First-principles data

formula, system, method, mean bond length ⟨r⟩ of the stretching bonds [angstrom], Cartesian interatomic force constant along the bond [eV/Å²]
α-cristobalite SiO2(101) surface with 4.9 single silanol groups per nm², "band of the antisymmetric Hf-Cl stretch of Cl bonded to Hf (one mode per cell) at the reacting site before the step O-HfCl3* + tBuOH → O-HfCl2(OtBu)* + HCl (earlier: HfCl4 binds at O-H and loses Cl as HCl), in-plane cell area of 1.6 nm²", r2SCAN+rVV10, 2.367, 12.0